With r2SCAN+rVV10, we obtain for K3NaNp3Se8 [R-3m] a nearest neighbours (Np–Se) of 2.81 Å, a nearest neighbours (Na–Se) of 2.99 Å and a nearest neighbours (K–Se) of 3.24 Å.
With r2SCAN, we obtain for K4UO5 [P-1] a nearest neighbours (U–O) of 2.03 Å and a nearest neighbours (K–O) of 2.62 Å.
Calculations on VOF₂ (vanadium(IV) oxyfluoride) [P1] with r2SCAN+U yield a nearest neighbours (V–O) of 1.62 Å and a nearest neighbours (V–F) of 1.89 Å.
Calculations on Sr5O(AsO4)3 [P63/m] with r2SCAN yield a nearest neighbours (As–O) of 1.69 Å and a nearest neighbours (Sr–O) of 2.50 Å.